| Formula | Space group | System | Theory | Result |
|---|---|---|---|---|
| Zn0.25Mg0.75GeO3 | R-3 | random alloy | DFT-r2SCAN | mixing energy -0.8 meV atom⁻¹; interaction parameter Ω -0.021 eV per shared site; crystallographic density Dx 5.29 g/cm³; V/V_Vegard − 1 0.0 % |
| CuS2 | Pa-3 | (210) surface, ending in half a plane of S over half a plane of Cu, half a plane of S and S | DFT-r2SCAN | direction-averaged surface stress (tensile positive) 1.2 N/m |